First-principles data

| Formula | Symmetry | Functional | Thermodynamic Grüneisen parameter at 300 K computed with a machine-learned interatomic potential | Thermal pressure coefficient at 300 K from a machine-learning potential [MPa/K] |
|---|---|---|---|---|
| monoclinic S5 Sc2 Zr1 | C2/m, No. 12 | a learned potential, quasi-harmonic to first order, on a structure that the potential relaxed and DFT didn't | 0.91 | 1.55 |